Formula & System & Method & Remark & Binding energy of occupied level 3 (counted from the highest, with levels of like energy grouped) [eV] \\
\hline
gaseous AsH3 & name: arsine & G0W0@ωB97X-D3(BJ)//ωB97X-D3(BJ) & not checked against measurements & 20.7 \\